Calculated properties

We ran HSE06 on the Mg-Ti-Os-Sn compound MgTiOsSn [F-43m, cubic] and found that its calculated Eg is 1.20 eV.
We ran HSE06 on Ag3VO4 [I-42m] and found that its calculated Eg is 2.02 eV.
When the cesium lutetium gold oxide CsLu₂AuO₄ [P-6m2, hexagonal] is calculated with HSE06, the calculated Eg is 3.06 eV.
We ran r2SCAN on the Eu-Ni-Cu compound EuNi₄Cu [P6₃/mmc, hexagonal] and found that its calculated Eg is 0.00 eV.
We ran r2SCAN on the thallium aluminum telluride TlAl₃Te₅ [R3m, rhombohedral] and found that its calculated Eg is 1.38 eV.
We ran HSE06 on double perovskite Ba2MnWO6 [Fm-3m] and found that its calculated Eg is 3.19 eV.
When the Ba-Au-Bi compound Ba₂AuBi [I4/mmm, tetragonal] is calculated with HSE06, the calculated Eg is 0.27 eV.
When La2Pt3 [P4/mbm] is calculated with r2SCAN, the calculated Eg is 0.00 eV.